Simulation summary

Compound	Case	Method	Remark	Activation barrier (from the adsorbed state) [eV]
amorphous SiO₂ surface with an OH density of 4.1 nm⁻²	reaction O-H* + Ir(acac)3 → O-Ir(acac)2* + Hacac (Ir(acac)3 = tris(acetylacetonato)iridium) at a full inhibitor layer of (dimethylamino)trimethylsilane (bound by SiMe3(NMe2) + H* → SiC3H9* + C2H7N; 2.8 per nm²), A = 1.45 nm² per cell	HSE06-D3(BJ)//r2SCAN+rVV10	not checked against measurements; crowded by its periodic images; from a constrained structure, not a true saddle; one patch of a glass that a learned potential made; the slab has a lower form	4.98